MgSnCl6 [P312, No. 149]; PET-MAD-S 1.6 (machine-learned potential) (remark: without LO-TO splitting); maximum zone-center phonon frequency (no LO-TO splitting) 305 cm^-1
Ag5Pd3 [P2/m, No. 10]; MACE-MPA-0 (machine-learned potential) (remark: without LO-TO splitting); maximum zone-center phonon frequency (no LO-TO splitting) 168 cm^-1
NaTaO2 [P63/mmc, No. 194]; vdW-DF-C09 (remark: without LO-TO splitting); maximum zone-center phonon frequency (no LO-TO splitting) 665 cm^-1
Ge2Sn7C [Imm2, No. 44]; PET-OMat-S (machine-learned potential) (remark: without LO-TO splitting); maximum zone-center phonon frequency (no LO-TO splitting) 348 cm^-1
Sr4Pd2Au [R-3m, No. 166]; PET-OMAD-S (machine-learned potential) (remark: without LO-TO splitting); maximum zone-center phonon frequency (no LO-TO splitting) 135 cm^-1
Ir8AgAu [P2/m, No. 10]; GGA-PBEsol (remark: without LO-TO splitting); maximum zone-center phonon frequency (no LO-TO splitting) 231 cm^-1
Sn8Ge3C5 [Pm, No. 6]; PET-OMAD-S (machine-learned potential) (remark: without LO-TO splitting); maximum zone-center phonon frequency (no LO-TO splitting) 759 cm^-1
NbVS2Se2 [P-3m1, No. 164]; DFT-LDA (remark: doubtful; without LO-TO splitting); maximum zone-center phonon frequency (no LO-TO splitting) 420 cm^-1
Cd2BeS2Se [Imm2]; PET-MAD-S 1.6 (machine-learned potential) (remark: without LO-TO splitting); maximum zone-center phonon frequency (no LO-TO splitting) 556 cm^-1
Pt2Cu7 [P-31m]; SevenNet-l3i5 (machine-learned potential) (remark: without LO-TO splitting); maximum zone-center phonon frequency (no LO-TO splitting) 257 cm^-1
Co5SnAs2 [Immm, No. 71]; MACE-MPA-0 (machine-learned potential) (remark: without LO-TO splitting); maximum zone-center phonon frequency (no LO-TO splitting) 271 cm^-1
CaAg2SnTe4 [I-42m, No. 121]; PET-OMAD-S (machine-learned potential) (remark: without LO-TO splitting); maximum zone-center phonon frequency (no LO-TO splitting) 181 cm^-1